ordered Sn$_{0.25}$Ge$_{0.25}$Si$_{0.5}$O$_{2}$ (space group Cmm2), -3% biaxial strain in the (001) plane, other dimensions held by r2SCAN => average nearest-neighbor distance 1.787 Å, shortest O–neighbor distance in the first coordination shell 1.746 Å, longest center-to-vertex distance in the O coordination polyhedron 2.166 Å
ScRuGe (space group P-62m), -3.6% biaxial strain in the (0001) plane, other dimensions held by r2SCAN => average nearest-neighbor distance 2.537 Å, shortest Sc–neighbor distance in the first coordination shell 2.678 Å, longest center-to-vertex distance in the Sc coordination polyhedron 2.937 Å
HfSi (space group Pnma), on the lattice of PtSi by PBE => average nearest-neighbor distance 2.453 Å, mean Hf-site bond distance (CN = 10) 2.799 Å
ordered Mg$_{0.75}$Cd$_{0.25}$O (space group P2/m), on the lattice of Mg3ZnO4 by PBE => average nearest-neighbor distance 2.097 Å, mean Cd-site bond distance (CN = 6) 2.217 Å
La$_{2}$AuZn (space group P4/mmm), +2.4% biaxial strain in the (001) plane, other dimensions held by PBE => average nearest-neighbor distance 3.320 Å, shortest Zn–neighbor distance in the first coordination shell 3.325 Å, longest center-to-vertex distance in the Zn coordination polyhedron 3.325 Å
TiHfCN (space group R3m), +0.75% shear strain between [1-100] and [0001] by PBEsol => average nearest-neighbor distance 2.178 Å, shortest Ti–neighbor distance in the first coordination shell 2.153 Å, longest center-to-vertex distance in the Ti coordination polyhedron 2.196 Å
ordered Hf$_{0.75}$Ti$_{0.25}$O$_{2}$ (space group Amm2), on the lattice of Hf3ZrO8 by PBE => average nearest-neighbor distance 2.016 Å, mean Ti-site bond distance (CN = 4) 1.974 Å
Ge$_{2}$SiN$_{4}$ (space group Cc), +2.4% biaxial strain in the (001) plane, other dimensions held by PBEsol => average nearest-neighbor distance 1.803 Å, shortest Ge–neighbor distance in the first coordination shell 1.839 Å, longest center-to-vertex distance in the Ge coordination polyhedron 1.904 Å
FeO4 (space group C2/c), on the lattice of RuO4 by r²SCAN+D3(BJ) => average nearest-neighbor distance 1.592 Å, mean Fe-site bond distance (CN = 4) 1.592 Å
HfTiPtSe$_{6}$ (space group P3m1), +4.5% biaxial strain in the (0001) plane, other dimensions held by PBE+D3(BJ) => average nearest-neighbor distance 2.619 Å, shortest Pt–neighbor distance in the first coordination shell 2.540 Å, longest center-to-vertex distance in the Pt coordination polyhedron 2.542 Å
Cu$_{4}$Sc$_{3}$GaO$_{8}$ (space group P$\bar{3}$m1), on the lattice of Cu4In3GaO8 by PBEsol => average nearest-neighbor distance 1.921 Å, mean Sc-site bond distance (CN = 6) 2.129 Å
tetragonal CsPbI$_{3}$, on the lattice of CsSnI3 by r2SCAN => average nearest-neighbor distance 3.314 Å, mean Pb-site bond distance (CN = 6) 3.169 Å